We ran DFT-LDA on a 2D sheet of GeSb₂Se₄ (remark: doubtful) and found that its ionization potential is 4.99 eV.

When a 2D sheet of BiSbSeTe₂ (+4.5% uniaxial strain in its plane, at right angles to a shortest lattice vector) is calculated with DFT (PBEsol), the ionization potential is 5.16 eV.

When a 2D sheet of GeSb₂S₄ is calculated with DFT-LDA (remark: doubtful), the ionization potential is 5.31 eV.

When a 2D sheet of GST124 (GeSb₂Te₄) is calculated with DFT (PBEsol) (remark: doubtful), the ionization potential is 4.55 eV.

We ran HSE06@PBE on a sheet of Pt3SeS5 (+0.75% biaxial strain in its plane) (remark: doubtful) and found that its ionization potential is 6.96 eV.

When a 2D sheet of ordered InSe₀.₅S₀.₅ is calculated with DFT (PBEsol) (remark: doubtful), the ionization potential is 6.31 eV.

When a 2D sheet of SnBiSbS₄ is calculated with r2SCAN meta-GGA (remark: doubtful), the ionization potential is 6.00 eV.

When a 2D sheet of VReS₄ (on the lattice of MoReS4) is calculated with PW91, the ionization potential is 5.56 eV.